Compound, Symmetry, Method, Result
orthorhombic SnSi3CGe3, Pmm2, PET-MAD-S 1.6 (machine-learned potential), G_VRH 56.89 GPa; VRH Young's modulus 140.4 GPa; ν (Hill average) 0.234; calculated Vickers hardness (empirical relation) 8.590 GPa; polycrystalline longitudinal sound velocity 5.990 km/s; transverse elastic wave velocity in the polycrystal 3.529 km/s
CuCNSe, P63mc, PET-OMat-S (machine-learned potential), G_VRH 15.24 GPa; VRH Young's modulus 40.69 GPa; C11 46.66 GPa; C12 27.56 GPa; C13 22.01 GPa; C33 178.9 GPa
orthorhombic vanadium hafnium niobium carbide (VHf2NbC4), Cmmm, PET-MAD-S 1.6 (machine-learned potential), G_VRH 166.2 GPa; VRH Young's modulus 406.1 GPa; ν (Hill average) 0.222; polycrystalline longitudinal sound velocity 6.788 km/s; transverse elastic wave velocity in the polycrystal 4.060 km/s; elastic Debye temperature θD 596.1 K
cubic Li6NO5I, F-43m, SevenNet-l3i5 (machine-learned potential), G_VRH 31.78 GPa; VRH Young's modulus 79.44 GPa; C11 99.63 GPa; C12 29.51 GPa; C44 29.77 GPa; ν (Hill average) 0.250
NbOsBi, F-43m, PET-OMat-S (machine-learned potential), G_VRH 57.34 GPa; VRH Young's modulus 153.4 GPa; C11 245.4 GPa; C12 114.0 GPa; C44 52.36 GPa; ν (Hill average) 0.338
K3YI6, R-3, PET-OMat-S (machine-learned potential), G_VRH 6.26 GPa; VRH Young's modulus 15.25 GPa; C11 14.86 GPa; C12 5.87 GPa; C13 5.20 GPa; C33 19.52 GPa
trigonal potassium iridium sulfide (KIrS2), P-3m1, PET-OMat-S (machine-learned potential), G_VRH 39.85 GPa; VRH Young's modulus 100.2 GPa; C11 153.4 GPa; C12 41.76 GPa; C13 35.84 GPa; C33 100.9 GPa
tetragonal Ca-Ag-In compound CaAg5In, I-4m2, PET-OMAD-S (machine-learned potential), G_VRH 25.92 GPa; VRH Young's modulus 70.08 GPa; C11 112.4 GPa; C12 66.64 GPa; C13 51.94 GPa; C33 143.4 GPa